Simulation summary

r2SCAN+rVV10 predicts that the reaction HfCl4 → HfCl3* + Cl* on amorphous HfO2 with a surface F density of 6.7 nm⁻² (1.19 nm² cell) (remark: an unconfirmed saddle; one patch of a glass that a learned potential made; the saddle may be that of another motion; the slab has a lower form) has a d_TS(Hf–F) of the bond formed in the reaction of 2.10 angstrom, a d_TS(Cl–Hf) of the bond formed in the reaction of 2.73 angstrom, a d_TS(Hf–Cl) of the bond cleaved in the reaction of 2.63 angstrom and a lower bound on the imaginary frequency of the transition state of 23 cm⁻¹.